DFT results

formula; system; method; remark; ΔE_sw (switching barrier) [meV per formula unit]; energy difference between the reversed and initial states at fixed dopant positions [meV per formula unit]; ½ΔP on switching, c-axis component [μC/cm2]
Zn-Hf co-doped wurtzite AlN with 8.33% Zn and 8.33% Hf on the cation sites; zero stress, one Al40Zn4Hf4N48 SQS supercell, coherent switching path through the planar layered-hexagonal structure; LDA; not checked against measurements; 153.4; 1.2; 126.3